[harmonic transition-state theory on RPBE//rev-vdW-DF2] the reaction HCOOH* → HCO* + OH* on Rh(111) precovered with 3.0 CH2CHCH2 per nm², 1.01 nm² cell (remark: the reactant is unbound in this method, so this means little): log10 of the forward rate coefficient in s⁻¹ at 200 °C = 4.9, log10 of the forward rate coefficient in s⁻¹ at 300 °C = 6.1, log10 of the forward rate coefficient in s⁻¹ at 400 °C = 7.0
[harmonic transition-state theory on r2SCAN+rVV10//rev-vdW-DF2] the reaction NH3* → NH2* + H* on Ir(211) precovered with 1.8 CH2CHCH2 per nm², 1.09 nm² cell (remark: the same calculation in rev-vdW-DF2 missed its lab check on clean surfaces' barriers): log10 of the forward rate coefficient in s⁻¹ at 200 °C = 4.3, log10 of the forward rate coefficient in s⁻¹ at 300 °C = 5.8, log10 of the forward rate coefficient in s⁻¹ at 400 °C = 6.9, log10 of the reverse reaction rate per site in s⁻¹ at unit coverages and 300 °C = -1.4
[harmonic transition-state theory on RPBE//rev-vdW-DF2] the reaction MoO2I2* → MoOI2* + O* on Mo(110) precovered with 10.7 NH per nm², 1.12 nm² cell (remark: the layer rearranges into a higher form than its reference, and a lower one may exist; the saddle has no imaginary mode on a rigid slab; may be too fast, as any rise to the separated fragments isn't counted): log10 of the forward rate coefficient in s⁻¹ at 200 °C = 7.9, log10 of the forward rate coefficient in s⁻¹ at 300 °C = 8.7, log10 of the forward rate coefficient in s⁻¹ at 400 °C = 9.2
[harmonic transition-state theory on r2SCAN+rVV10//rev-vdW-DF2] reaction Ru(C2H5)Cp(CO)2* → Ru(C2H5)(CO)2* + (Cp)* on Ru(0001) precovered with 1.3 (Cp) per nm², surface cell area 1.59 nm² (remark: the same calculation in rev-vdW-DF2 missed its lab check on clean surfaces' barriers; no saddle, and the path may rise further; may be too fast, as any rise to the separated fragments isn't counted): log10 of the forward rate coefficient in s⁻¹ at 200 °C = 12.4, log10 of the forward rate coefficient in s⁻¹ at 300 °C = 12.5, log10 of the forward rate coefficient in s⁻¹ at 400 °C = 12.6, base-10 logarithm of the reaction probability per incident gas molecule at 300 °C, if not blocked by the layer = 0.0